First-principles data

Task: estimate the PBEsol result for Zr at the fcc Cu Σ13 (431)[$\bar{1}$11] symmetric tilt boundary (A = 0.98 nm² per solute) (remark: only its sign in r2SCAN was checked against measurements).
Answer: Rice-Wang strengthening energy per solute atom (positive = strengthening, negative = embrittling), solute left at its as-cleaved site 0.93 eV